{"compound": "amorphous multicomponent oxide with In, Ga and Zn cations in a mole ratio of 1:3:6", "system": "O atom (bonded to 2 In, 1 Ga and 1 Zn; 3.37 Å from the defect) at an O vacancy holding two H (charge 0; as two H on metals; the missing O was bonded to 1 In, 1 Ga and 1 Zn; nearest metals Ga at 2.2 Å, Zn at 2.2 Å, In at 2.3 Å, Zn at 3.3 Å and Zn at 3.5 Å)", "method": "LAK on r2SCAN geometries", "remark": "such values missed their lab check; a learned potential made the glass", "NQCC C_Q for ¹⁷O [MHz]": 4.63}
{"compound": "Ru(0001) (clean surface)", "system": "reaction Ru(PhEt)(Et-chd) → Ru(PhEt)* + Et-chd* (Ru(PhEt)(Et-chd) = (1-ethyl-1,4-cyclohexadiene)(ethylbenzene)ruthenium) at a full inhibitor layer of acetylacetone (enol) (bound by Hacac → C5H7O2* + ½ H2; 2.5 per nm²), less one molecule per cell,, surface cell area 1.57 nm², p = 10 Pa", "method": "transition-state theory on r2SCAN+rVV10", "remark": "not checked against measurements; from a constrained structure, not a true saddle; the inhibitors move aside, over an unknown barrier; with estimated vibrations", "log10 of the prefactor of the reaction from the adsorbed state in s⁻¹ at 250 °C": 15.0, "log10 of the surface reaction rate constant relative to the adsorbed state, k in s⁻¹, T = 250 °C": -10.9}
{"compound": "silicon (Si)", "system": "Ge_{Si}–V_{Si}, net magnetization 1 μB (q = +1), 0 μB (q = 0)", "method": "DD-r2SCAN", "remark": "the spin is unsure", "trap level E_t − E_v (1+/0) [eV]": 0.25, "trap depth E_c − E_t (1+/0) [eV]": 0.90}
{"compound": "β-Si3N4(0001) with surface densities of 6.0 nm⁻² for NH2 and 6.0 nm⁻² for NH", "system": "band of the antisymmetric N-H stretch of weakly hydrogen-bonded NH2 bonded to Si (2 modes per cell) at the reacting site before the step N-H* + SiMe2(NMe2)2 → N-SiMe(NMe2)2* + CH4, A_cell = 1.5 nm²", "method": "GGA-PBEsol", "bond length averaged over the stretching bonds [Å]": 1.023}